* MnNbC2 (P6_3/mmc), (10-10) slab, t_film = 4.9 Å: PBE (remark: doubtful: it includes the strain energy of another functional's geometry) surface energy 1.96 J/m2
* MnZnO2 (P-6m2), (11-20) slab, t_film = 5.3 Å: rigid-ion Morse (force field) (remark: not the ground state) surface energy 0.99 J/m2